Computed values

With harmonic transition-state theory on rev-vdW-DF2, we obtain for I loss from cyclic CH(SiI)CHCHCHCH* to cyclic CH(Si)CHCHCHCH* and adsorbed I on Si-terminated Mo5Si3(110) (remark: this method missed its lab check on barriers; a bond is so stretched that an adsorbate may be little more than its pieces; the barrier may be far too high, as the path may not begin at the reactant's lowest pose) a 200 °C forward rate constant, log10(k/s⁻¹) of 6.1, a 300 °C forward rate constant, log10(k/s⁻¹) of 7.3 and a 400 °C forward rate constant, log10(k/s⁻¹) of 8.1.
Calculations on the reaction Hf(CH3)Cp2* → Hf(CH3)(Cp)* + (Cp)* on Si-terminated HfSi(210) (axes b < c < a) with harmonic transition-state theory on optB88-vdW//rev-vdW-DF2 (remark: the same calculation in rev-vdW-DF2 missed its lab check on barriers) yield a 200 °C forward rate constant, log10(k/s⁻¹) of 10.0, a 300 °C forward rate constant, log10(k/s⁻¹) of 10.5, a 400 °C forward rate constant, log10(k/s⁻¹) of 10.8 and a log₁₀(k_−1/s⁻¹), reverse step, per site with θ = 1 for each reacting adsorbate, T = 300 °C of 5.8.
With harmonic transition-state theory on optB88-vdW//rev-vdW-DF2, we obtain for the reaction Ru(CH2CHCHCH2)(PhEt)* → Ru(PhEt)* + CH2CHCHCH2* on Ru(0001) precovered with 0.6 PhEt per nm² (1.59 nm² cell, PhEt: ethylbenzene) (remark: the same calculation in rev-vdW-DF2 missed its lab check on clean surfaces' barriers; a bond is so stretched that an adsorbate may be little more than its pieces; the barrier may be far too high, as the path may not begin at the reactant's lowest pose; DFT didn't follow the whole path; may be too fast, as any rise to the separated fragments isn't counted) a 200 °C forward rate constant, log10(k/s⁻¹) of 4.9, a 300 °C forward rate constant, log10(k/s⁻¹) of 6.4 and a 400 °C forward rate constant, log10(k/s⁻¹) of 7.4.
Calculations on the reaction AlH(CH3)2* → Al(CH3)2* + H* on Al/Ni-terminated NiAl(110) precovered with 22.4 Ni per nm² (0.94 nm² cell) with harmonic transition-state theory on r2SCAN+rVV10//rev-vdW-DF2 (remark: the same calculation in rev-vdW-DF2 missed its lab check on clean surfaces' barriers; the surface itself rearranges; may include the slab's own magnetism; the program warned about an electronic state; the layer rearranges into a higher form than its reference, and a lower one may exist; an adsorbed state may be short-lived; it may split as it lands) yield a 200 °C forward rate constant, log10(k/s⁻¹) of 12.6, a 300 °C forward rate constant, log10(k/s⁻¹) of 12.7 and a 400 °C forward rate constant, log10(k/s⁻¹) of 12.8.
Calculations on the reaction Ni(cyclo[CCHCHCHCH])(Cp)* → Ni(Cp)* + cyclo[CCHCHCHCH]* on Ni(111) with harmonic transition-state theory on RPBE//rev-vdW-DF2 (remark: an adsorbate's ring lies on the surface, and has nearly left its metal; no saddle, and the path may rise further) yield a 200 °C forward rate constant, log10(k/s⁻¹) of 0.1, a 300 °C forward rate constant, log10(k/s⁻¹) of 2.3 and a 400 °C forward rate constant, log10(k/s⁻¹) of 3.8.
With harmonic transition-state theory on optB88-vdW//rev-vdW-DF2, we obtain for the reaction Mo(C6H6)2* + O* → Mo(cyclo[CCHCHCHCHCH])(C6H6)* + OH* on Mo(321) (remark: the same calculation in rev-vdW-DF2 missed its lab check on barriers; an adsorbate's ring lies on the surface, and has nearly left its metal; the barrier may be far too high, as the path may not begin at the reactant's lowest pose) a log10 of the forward rate constant in s⁻¹ at 200 °C, per site at unit coverages of -4.2, a log10 of the forward rate constant in s⁻¹ at 300 °C, per site at unit coverages of -1.3, a log10 of the forward rate constant in s⁻¹ at 400 °C, per site at unit coverages of 0.7 and a log₁₀(k_−1/s⁻¹), reverse step, per site with θ = 1 for each reacting adsorbate, T = 300 °C of -0.6.
With harmonic transition-state theory on rev-vdW-DF2, we obtain for the reaction MoI* → Mo* + I* on Mo/Si-terminated tetragonal MoSi2(110) (remark: this method missed its lab check on barriers) a 200 °C forward rate constant, log10(k/s⁻¹) of 5.2, a 300 °C forward rate constant, log10(k/s⁻¹) of 6.5, a 400 °C forward rate constant, log10(k/s⁻¹) of 7.4 and a log₁₀(k_−1/s⁻¹), reverse step, per site with θ = 1 for each reacting adsorbate, T = 300 °C of 11.5.
With harmonic transition-state theory on rev-vdW-DF2, we obtain for CH3C(CH3)NC(CH2)NCH(CH2)CH2* → CH3C(CH2)NC(CH2)NCH(CH2)CH2* + H* on the Ni/Si-terminated NiSi(010) surface (lattice parameters b < a < c) (remark: this method missed its lab check on barriers) a 200 °C forward rate constant, log10(k/s⁻¹) of 8.9, a 300 °C forward rate constant, log10(k/s⁻¹) of 9.8, a 400 °C forward rate constant, log10(k/s⁻¹) of 10.4 and a log₁₀(k_−1/s⁻¹), reverse step, per site with θ = 1 for each reacting adsorbate, T = 300 °C of 2.0.
With harmonic transition-state theory on optB88-vdW//rev-vdW-DF2, we obtain for the step Mo((CH3)3CN)2(NH3)* -> Mo((CH3)3CN)2* + NH3* on the Mo/N-terminated β-Mo2N(001) slab (remark: the same calculation in rev-vdW-DF2 missed its lab check on barriers; the program warned about an electronic state) a 200 °C forward rate constant, log10(k/s⁻¹) of 10.9, a 300 °C forward rate constant, log10(k/s⁻¹) of 11.5, a 400 °C forward rate constant, log10(k/s⁻¹) of 11.8 and a log₁₀(k_−1/s⁻¹), reverse step, per site with θ = 1 for each reacting adsorbate, T = 300 °C of 5.2.
With harmonic transition-state theory on r2SCAN+rVV10//rev-vdW-DF2, we obtain for the elementary step CH2CH(O)CCH* + O* → CHCCH(CH)O* + OH* on Rh(100) (remark: the same calculation in rev-vdW-DF2 missed its lab check on barriers) a log10 of the forward rate constant in s⁻¹ at 200 °C, per site at unit coverages of 1.7, a log10 of the forward rate constant in s⁻¹ at 300 °C, per site at unit coverages of 3.6, a log10 of the forward rate constant in s⁻¹ at 400 °C, per site at unit coverages of 5.0 and a log₁₀(k_−1/s⁻¹), reverse step, per site with θ = 1 for each reacting adsorbate, T = 300 °C of 3.4.
With harmonic transition-state theory on RPBE//rev-vdW-DF2, we obtain for the elementary step (CH3)3CNH2* ⟶ CH3C(CH2)(CH3)NH2* + H* on an Ir(111) surface precovered with hexafluoroacetylacetonate at 1.9 nm⁻² (1.61 nm² cell, hfac: hexafluoroacetylacetonate) (remark: may be too fast, as any rise to the separated fragments isn't counted; the reactant is unbound in this method, so this means little) a 200 °C forward rate constant, log10(k/s⁻¹) of 4.7, a 300 °C forward rate constant, log10(k/s⁻¹) of 6.0 and a 400 °C forward rate constant, log10(k/s⁻¹) of 7.0.
With harmonic transition-state theory on r2SCAN+rVV10//rev-vdW-DF2, we obtain for the reaction SiH3Cl* → SiH3* + Cl* on Ru/Si-terminated CsCl-type RuSi(110) precovered with 12.3 F per nm² (0.97 nm² cell) (remark: the same calculation in rev-vdW-DF2 missed its lab check on clean surfaces' barriers; the surface itself rearranges; the layer rearranges into a lower form than its reference; an adsorbed state may be short-lived; it may split as it lands; the layer has a lower arrangement that the search missed; the barrier may be far too high, as the path may not begin at the reactant's lowest pose; counts from the reactant's rearranged layer; the top may be too high, as its layer is in a higher form than the reactant's; may include a further rebuilding of the surface; only an estimate, as no saddle converged) a 200 °C forward rate constant, log10(k/s⁻¹) of -6.2, a 300 °C forward rate constant, log10(k/s⁻¹) of -3.1 and a 400 °C forward rate constant, log10(k/s⁻¹) of -1.0.
With harmonic transition-state theory on optB88-vdW//rev-vdW-DF2, we obtain for Cl atom transfer from adsorbed Al(CH3)2Cl2 to the Al-terminated Ni2Al3(10-11) surface, leaving Al(CH3)2Cl* (remark: the same calculation in rev-vdW-DF2 missed its lab check on barriers) a 200 °C forward rate constant, log10(k/s⁻¹) of 10.4, a 300 °C forward rate constant, log10(k/s⁻¹) of 10.7, a 400 °C forward rate constant, log10(k/s⁻¹) of 10.9 and a log₁₀(k_−1/s⁻¹), reverse step, per site with θ = 1 for each reacting adsorbate, T = 300 °C of 9.1.
With harmonic transition-state theory on RPBE//rev-vdW-DF2, we obtain for the reaction NiCp(NO)* → Ni(NO)* + (Cp)* on Si-terminated NiSi2(111) precovered with 2.6 N(CH3)2 per nm² (1.15 nm² cell) (remark: may be too fast, as any rise to the separated fragments isn't counted; the reactant is unbound in this method, so this means little) a 200 °C forward rate constant, log10(k/s⁻¹) of 7.7, a 300 °C forward rate constant, log10(k/s⁻¹) of 8.6 and a 400 °C forward rate constant, log10(k/s⁻¹) of 9.2.
With harmonic transition-state theory on RPBE//rev-vdW-DF2, we obtain for the reaction Al(CH3CH(CH2)CH3)3Cl* → Al(CH3CH(CH2)CH3)2Cl* + CH3CH(CH2)CH3* on Al-terminated D023-ZrAl3(110) (remark: the barrier may be too low, as DFT didn't follow the whole path) a 200 °C forward rate constant, log10(k/s⁻¹) of 9.5, a 300 °C forward rate constant, log10(k/s⁻¹) of 10.2, a 400 °C forward rate constant, log10(k/s⁻¹) of 10.8 and a log₁₀(k_−1/s⁻¹), reverse step, per site with θ = 1 for each reacting adsorbate, T = 300 °C of 6.6.
With harmonic transition-state theory on r2SCAN+rVV10//rev-vdW-DF2, we obtain for the Ru(CH3)Cl3 + H → RuCl3 + CH4 reaction with all species adsorbed on Al/Ru-terminated RuAl(110) (remark: the same calculation in rev-vdW-DF2 missed its lab check on barriers; the saddle is only one stage's, and another may be higher; DFT didn't follow the whole path; the slab's lower magnetic state isn't used) a log10 of the forward rate constant in s⁻¹ at 200 °C, per site at unit coverages of 1.4, a log10 of the forward rate constant in s⁻¹ at 300 °C, per site at unit coverages of 3.5, a log10 of the forward rate constant in s⁻¹ at 400 °C, per site at unit coverages of 5.1 and a log₁₀(k_−1/s⁻¹), reverse step, per site with θ = 1 for each reacting adsorbate, T = 300 °C of 8.3.
With harmonic transition-state theory on rev-vdW-DF2, we obtain for the reaction HF* + O* → OH* + F* on Al/Cu-terminated θ-CuAl2(101) (remark: this method missed its lab check on barriers) a log10 of the forward rate constant in s⁻¹ at 200 °C, per site at unit coverages of 11.4, a log10 of the forward rate constant in s⁻¹ at 300 °C, per site at unit coverages of 11.4, a log10 of the forward rate constant in s⁻¹ at 400 °C, per site at unit coverages of 11.4 and a log₁₀(k_−1/s⁻¹), reverse step, per site with θ = 1 for each reacting adsorbate, T = 300 °C of 4.9.
With harmonic transition-state theory on rev-vdW-DF2, we obtain for the reaction Si2H6* → SiH3SiH2* + H* on Si-terminated TaSi2(10-12) precovered with 15.7 F per nm² (1.53 nm² cell) (remark: this method missed its lab check on clean surfaces' barriers; the surface itself rearranges; the layer rearranges into a lower form than its reference; it may split as it lands; the layer has a lower arrangement that the search missed; counts from the reactant's rearranged layer; the search may have missed a lower arrangement of the layer; may include a further rebuilding of the surface) a 200 °C forward rate constant, log10(k/s⁻¹) of 4.3, a 300 °C forward rate constant, log10(k/s⁻¹) of 5.8 and a 400 °C forward rate constant, log10(k/s⁻¹) of 6.8.
Calculations on the reaction Rh(CH2CHCH2)* → Rh* + CH2CHCH2* on Al/Rh-terminated RhAl(110) precovered with 3.0 I per nm² (simulation cell of 1.01 nm² in the surface plane) with harmonic transition-state theory on RPBE//rev-vdW-DF2 (remark: DFT didn't follow the whole path) yield a 200 °C forward rate constant, log10(k/s⁻¹) of -0.5, a 300 °C forward rate constant, log10(k/s⁻¹) of 2.0, a 400 °C forward rate constant, log10(k/s⁻¹) of 3.7 and a log₁₀(k_−1/s⁻¹), reverse step, per site with θ = 1 for each reacting adsorbate, T = 300 °C of 4.1.
Calculations on the elementary step SiH2I2* → SiH2I* + I* on CoSi(100) (Co/Si termination) precovered with 1.9 ethylcyclopentadienyl (EtCp) per nm² (simulation cell of 1.56 nm² in the surface plane) with harmonic transition-state theory on rev-vdW-DF2 (remark: this method missed its lab check on clean surfaces' barriers; it may split as it lands; the barrier may be too low, as DFT didn't follow the whole path) yield a 200 °C forward rate constant, log10(k/s⁻¹) of 5.0, a 300 °C forward rate constant, log10(k/s⁻¹) of 6.4 and a 400 °C forward rate constant, log10(k/s⁻¹) of 7.4.
With harmonic transition-state theory on optB88-vdW//rev-vdW-DF2, we obtain for SiHC(CH3)(NCH3)2(a) → SiC(CH3)(NCH3)2(a) + H(a) on the Co(0001) facet (remark: the same calculation in rev-vdW-DF2 missed its lab check on barriers) a 200 °C forward rate constant, log10(k/s⁻¹) of 12.5, a 300 °C forward rate constant, log10(k/s⁻¹) of 12.6, a 400 °C forward rate constant, log10(k/s⁻¹) of 12.7 and a log₁₀(k_−1/s⁻¹), reverse step, per site with θ = 1 for each reacting adsorbate, T = 300 °C of 5.5.
Calculations on H transfer from adsorbed HCOOH to adsorbed acac, giving Hacac* + HCOO*, on Cu(111) (Hacac: acetylacetone (enol), acac: acetylacetonate) with harmonic transition-state theory on RPBE//rev-vdW-DF2 (remark: no saddle, as the path falls straight to the products) yield a log10 of the forward rate constant in s⁻¹ at 200 °C, per site at unit coverages of 4.2, a log10 of the forward rate constant in s⁻¹ at 300 °C, per site at unit coverages of 5.3, a log10 of the forward rate constant in s⁻¹ at 400 °C, per site at unit coverages of 6.0 and a log₁₀(k_−1/s⁻¹), reverse step, per site with θ = 1 for each reacting adsorbate, T = 300 °C of 0.3.
With harmonic transition-state theory on RPBE//rev-vdW-DF2, we obtain for the reaction HfH(NH2)F* → HfHF* + NH2* on Hf/N-terminated HfN(100) a 200 °C forward rate constant, log10(k/s⁻¹) of 0.6, a 300 °C forward rate constant, log10(k/s⁻¹) of 2.8, a 400 °C forward rate constant, log10(k/s⁻¹) of 4.3 and a log₁₀(k_−1/s⁻¹), reverse step, per site with θ = 1 for each reacting adsorbate, T = 300 °C of 9.8.
With harmonic transition-state theory on RPBE//rev-vdW-DF2, we obtain for SiI3OCH(CH3)2* → SiI2OCH(CH3)2* + I* on Si/Ti-terminated Ti5Si3(0001) (remark: the program warned about an electronic state; an adsorbate has partly split; it probably has a faster way to split) a 200 °C forward rate constant, log10(k/s⁻¹) of 11.6, a 300 °C forward rate constant, log10(k/s⁻¹) of 11.8 and a 400 °C forward rate constant, log10(k/s⁻¹) of 11.9.